t-Te, (0001) surface, 6.0 Å film
functional: MACE-MPA-0 (machine-learned potential)
remark: doubtful
surface energy: 0.27 J/m^2

AuMg3 (P6_3/mmc, No. 194), Cd-on-Mg substitution (11-fold site), under -0.8% of biaxial strain in the (0001) plane, 1 in 24
functional: PW91
remark: doubtful: it includes the strain energy of another functional's geometry
ΔE_sub: -0.02 eV

SnSiO4 (Pmn2_1, No. 31), (100) surface, 7.4 Å film
functional: HSE06@PBE
calculated min. direct gap: 2.240 eV

Zn2Mg3O5 (R-3m, No. 166), Bi-on-Zn substitution, 1 in 14
functional: DFT-PBEsol
ΔE_sub: 4.06 eV

antifluorite Mg2Ge, (111) surface, 14.7 Å film
functional: HSE06+D3(BJ)
calculated min. direct gap: 1.400 eV
experiment: bulk Mg2Ge (Fm-3m): smallest direct gap 1.64 eV

TiTa2N3 (I4/mmm), (001) surface, 13.0 Å film
functional: DFT-PBEsol
surface energy: 1.25 J/m^2

ZnCd3Te4 (P-43m, No. 215), neutral Cd self-interstitial, 32-atom cell
functional: HSE06@PBE
calculated widest DOS gap near the Fermi level EF: 0.953 eV
calculated ε(lowest unoccupied) − ε(highest occupied): 0.953 eV

Al2PAs (C2, No. 5)
functional: DFT-PBE
unit-cell parameter a: 5.618 Å
b-axis length: 5.613 Å
c lattice constant: 5.620 Å
density: 2.996 g/cm^3
average nearest-neighbor distance: 2.418 Å
mean As–neighbor distance (4 nearest neighbors): 2.462 Å